compound & symmetry & theory & result \\
\hline
h-gallium telluride & - & the study of doping limits (r2SCAN+rVV10, against HSE06's band edges) & p-type Fermi level limit above E$_v$ -1.16 eV \\
Zr3Te & I-4 & PBEsol & formation energy from the elements -0.57 eV per atom \\